First-principles data

## reaction Zr(CH3)2Cp2* → Zr(cyclo[CCHCHCHCH])(CH3)2(Cp)* + H* on Al-terminated D023-ZrAl3(110)
RPBE//rev-vdW-DF2 results
remark: this method puts whole depositions too far uphill
reaction energy with each species adsorbed separately: -0.06 eV

## reaction Al(CH3CH(CH2)CH3)(EtCp)* → Al(CH3CH(CH2)CH3)* + (EtCp)* on Al-terminated NiAl(100)
optB88-vdW//rev-vdW-DF2 results
remark: this method puts whole depositions too far uphill; an adsorbate's ring lies on the surface, and has nearly left its metal
reaction energy with each species adsorbed separately: -1.10 eV

## otherwise hydrogen-covered diamond (110) surface, reaction PH2* → PH* + H* (decomposition of an adsorbed fragment; the group's H moves to a surface C atom that is bonded to its site) at two bonded surface atoms (C-PH2 and bare C), slab area 1.07 nm² per cell
r2SCAN+rVV10 results
remark: not checked against measurements
total-energy change on reaction: -0.65 eV

## dissociation of adsorbed Zn(C$_2$H$_5$)F into adsorbed Zn(C$_2$H$_5$) and F on Pt(111)
rev-vdW-DF2 results
remark: this method puts whole depositions too far uphill
reaction energy with each species adsorbed separately: 0.32 eV